Simulation summary

crystal & space group & functional & least direct gap by G0W0 from HSE06 [eV] & excess of the least direct gap over the band gap by G0W0 from HSE06 [eV] \\
\hline
MgGa$_{2}$HfN$_{4}$ & I-42m & G0W0 from HSE06 & 4.61 & 0.65 \\
ordered ZnSe$_{0.25}$S$_{0.75}$ & R3m & G0W0 from HSE06 & 3.37 & 0.00 \\